When Cl6GeNa2Pb (space group No. 146) is calculated with PBEsol, the K0 is 18 GPa.

When Cu2In3TiZr2 (space group No. 38) is calculated with r2SCAN, the formation energy is -0.28 eV/atom.

When CaSnO3 (calcium stannate) (space group No. 74) is calculated with LDA, the calculated lowest direct bandgap is 2.244 eV.

When Cd4S3Se3Zn2 (space group No. 156) is calculated with r2SCAN (remark: doubtful), the εs is 9.5.

We ran PET-OMat-S (machine-learned potential) on C49-titanium disilicide (ε_[001] = +1.5%, uniaxial) and found that its minimum optical phonon frequency ω_min at the Γ point (imaginary modes negative) is 181.9 1/cm.

We ran PBEsol on ordered ZnSe0.6S0.2Te0.2 (space group No. 8) ((001) in-plane biaxial strain of +2%) (remark: doubtful) and found that its εs is 10.8.

When AgAuZr2 (space group No. 47) is calculated with PET-OMat-S (machine-learned potential) (remark: doubtful: it relaxed to a cell whose proportions differ from the given one's by over 8%), the minimum optical phonon frequency ω_min at the Γ point (imaginary modes negative) is 75.12 1/cm.

When CaIO6RbSr (space group No. 146) (at 5 gigapascals) is calculated with r2SCAN (remark: without LO-TO splitting), the highest-frequency Γ mode without LO–TO splitting is 754 1/cm.

When wurtzite beryllium oxide (space group No. 186) (ε_[0001] = -1.5%, uniaxial) is calculated with r2SCAN, the strain energy Es is 2.434 meV/atom and the applied uniaxial stress (σ > 0 for tension) is -7.135 GPa.

When As2BaCdCu (space group No. 119) is calculated with HSE06, the C33 is 59.57 GPa, the C44 is 19.56 GPa, the Poisson's ratio (Hill) is 0.329, the longitudinal sound speed in the polycrystalline material is 3.502 km/s, the transverse elastic wave velocity in the polycrystal is 1.770 km/s and the θD^el is 206.3 K.

We ran LAK on N5Nb4 (space group No. 87) ((001) in-plane biaxial strain of -0.8%) and found that its near-Fermi-level density of states (DOS, window half-width ≈ 0.2 eV) is 0.189 states/eV per atom.

We ran PBEsol on AgAu3Zn4 (space group No. 166) (shear strain of +3.38% between the [0001] and [11-20] directions) (remark: without LO-TO splitting) and found that its highest-frequency Γ mode without LO–TO splitting is 167 1/cm.

When TiRhCuSi2 (space group I-4m2) is calculated with r2SCAN, the electron-phonon resistivity at 300 K is 42.4 micro-ohm cm.

When AsCdPPb (space group No. 160) (using the CdSnPAs cell parameters) is calculated with r2SCAN, the near-Fermi-level density of states (DOS, window half-width ≈ 0.2 eV) is 0.110 states/eV per atom.

We ran r2SCAN on In2Al3Sb5 (space group R3m) and found that its calculated energy gap is 1.01 eV.

When Ba2Br3H3O3Sr (space group No. 146) (uniaxially strained by +2% along [11-20], zero transverse strain) is calculated with optB88-vdW, the calculated energy gap is 4.01 eV.